{"formula": "B₂NP(112̄0) slab", "sg": "R3m", "case": "5.8 Å thick", "xc": "rSCAN", "electron affinity [eV]": 4.16}
{"formula": "MgTa2O6", "sg": "P42/mnm", "case": "(001) surface, 4.6 Å film", "xc": "DFT (PBEsol)", "electron affinity [eV]": 5.77}
{"formula": "zinc-blende GaSb", "sg": "F-43m", "case": "(110) surface, 17.6 Å film", "experimental value": "electron affinity 4.06 eV (single crystal, (110) face, photoelectric threshold minus gap)", "xc": "PBE+rVV10L", "electron affinity [eV]": 4.13}
{"formula": "CdSb-type zinc monoarsenide(001) slab", "case": "11.5 Å thick", "xc": "SCAN", "electron affinity [eV]": 4.11}
{"formula": "GeBiSbTe₄", "sg": "Pm", "case": "isolated sheet, 2 layers thick", "xc": "DFT (r2SCAN)", "remark": "doubtful", "electron affinity [eV]": 5.26}
{"formula": "In₃P₂As(100) slab", "sg": "I4̄m2", "case": "8.5 Å thick", "xc": "PBE+D3(BJ)", "electron affinity [eV]": 4.05}
{"formula": "Hg₂SiO₄", "sg": "Fddd", "case": "isolated sheet, 2 layers thick", "xc": "PBE+D3", "electron affinity [eV]": 3.96}
{"formula": "CdHgS2", "case": "(11-20) film, about 8 Å thick ({110} on the underlying cubic axes)", "xc": "HSE06@PBE", "electron affinity [eV]": 4.51}